First-principles data

pair of neutral Zr and Pt atoms in vacuum, lowest electronic state obtained, classical binary collision, repulsive part of the potential only, energy in the centre-of-mass frame
functional: scalar-relativistic CCSD(T)
remark: not checked against measurements
diffusion cross-section Q⁽¹⁾ at E = 100 eV: 4.93 Å²
diffusion cross-section Q⁽¹⁾ at E = 300 eV: 3.32 Å²

gaseous WClBr3, name: tribromochlorotungsten
functional: r2SCAN-D4//ωB97X-D3(BJ)
remark: the singlet is spin-contaminated, so the true gap is probably about twice this
singlet energy relative to the triplet (without ZPE): 0.37 eV

*PF3 → *PF2 + *F on the Al/Co-terminated CoAl(110) facet
functional: harmonic transition-state theory on RPBE//rev-vdW-DF2
log₁₀ of the forward rate constant kf (s⁻¹) at 200 °C: 4.0
log₁₀ of the forward rate constant kf (s⁻¹) at 300 °C: 5.6
log₁₀ of the forward rate constant kf (s⁻¹) at 400 °C: 6.7
lg(k_rev/s⁻¹) at 300 °C, site-normalised, unit coverages: 3.1
log10 of the probability of reaction per surface impingement from the gas at 300 °C: -0.3

AlSb, Ge incorporated on the Al sublattice (Ge_{Al})
functional: DD-RSH-CAM
nearest-neighbor Ge-Sb distance (charge state 0): 2.72 Å
Ge displacement from the ideal lattice site, charge state 0: 0.06 Å
nearest-neighbor Ge-Sb distance (charge state -1): 2.70 Å
Ge displacement from the ideal lattice site, charge state -1: 1.73 Å

pristine (010) facet of Pnma NiSi (smallest lattice constant b), Cl atom (bonded to B, and to Si of the surface) of intact adsorbed BCl3, surface coverage 0.89 nm⁻²
functional: RPBE ΔSCF on r2SCAN+rVV10 geometries
remark: its lab check passed, but had no case like this; the thin slab distorts; the surface is metastable, as it has a lower form; at best metastable, as a reacted form is lower
Cl 2p3/2 core-electron binding energy (CEBE) from EF on a scale anchored to one measured line: 199.44 eV

H3PO4 + SiF3(OH) → H2O + SiF3(OP(O)(OH)2) in aqueous solution, 1 molar in pure water, molecules treated as undissociated, explicit solvent omitted
functional: PBE0-D3(BJ)/SMD//B3LYP-D4
remark: checked against only a few measurements
free-energy change ΔG from reactants to products at 25 °C: 24.0 kJ mol⁻¹

Mo (space group Im-3m, no. 229), hop of a single Ir impurity into an adjacent Mo vacancy, migration path of 2.73 Å, initial-to-final site vector (0.5, 0.5, 0.5) in crystal coordinates
functional: r²SCAN
remark: not checked against measurements
migration energy Em: 1.16 eV

RuCl(ad) + H(ad) → Ru(ad) + HCl(ad) on Ru(0001)
functional: harmonic transition-state theory on RPBE//rev-vdW-DF2
remark: probably too high; only an estimate, as no saddle converged
200 °C forward rate constant per site at unit coverages, log10(k/s⁻¹): -7.4
300 °C forward rate constant per site at unit coverages, log10(k/s⁻¹): -3.5
400 °C forward rate constant per site at unit coverages, log10(k/s⁻¹): -0.8
lg(k_rev/s⁻¹) at 300 °C, site-normalised, unit coverages: 13.1

Hf5CuPb3 (space group P63/mcm, no. 193), r2SCAN-relaxed structure
functional: r2SCAN + SOC
product of bulk resistivity and electron mean free path for current along a, with constant mean free path: 50.6 ×10⁻¹⁶ Ω m²
ρ₀λ product along c (constant mean free path approximation): 9.74 ×10⁻¹⁶ Ω m²
ρ×λ figure of merit (constant mean free path, from the isotropic average of the conductivity tensor): 21.1 ×10⁻¹⁶ Ω m²

amorphous Ga-Zn oxide (Ga:Zn = 1:1), Ga atom (bonded to 5 O; 3.74 Å from the defect) at an O vacancy (charge 0; the missing O was bonded to 1 Ga and 3 Zn; nearest metals Zn at 1.5 Å, Ga at 1.7 Å, Zn at 1.8 Å, Zn at 2.5 Å and Ga at 3.3 Å)
functional: LAK on r2SCAN geometries
remark: such values missed their lab check; a learned potential made the glass
quadrupole interaction constant C_Q of the ⁷¹Ga nucleus: -24.2 MHz

amorphous In-Ga-Zn-O (In:Ga:Zn = 1:2:1), In atom (with a share of the trapped electrons; neighbours O at 2.10, 2.16, 2.28 and 2.45 Å; nearest metal Ga at 2.55 Å; 4.36 Å from the defect) at an O vacancy holding one H (charge -1; as H on metal; the missing O was bonded to 1 In, 1 Ga and 1 Zn; nearest metals In at 2.0 Å, Zn at 2.1 Å, Ga at 2.6 Å, Ga at 3.2 Å and Zn at 3.5 Å)
functional: r²SCAN
remark: not checked against measurements; a learned potential made the glass; metals trap two of the electrons, and in HSE06 such forms are almost never as stable as charge +1; includes a lasting rearrangement of the glass; without the cell's charged background, about 0.2 eV higher per unit of positive charge; with the core hole its sign may differ
In 1s BE shift (initial state only) vs. mean In BE of the defect-free film: 0.04 eV
initial-state In 1s core-level binding energy shift relative to the same atom in the defect-free structure: -0.01 eV

*CH3C(O)CHCCH → *CH2C(O)CHCCH + *H on the Al/Ir-terminated IrAl(110) facet
functional: optB88-vdW//rev-vdW-DF2
remark: not checked against measurements
ΔrE for separately adsorbed species: 0.02 eV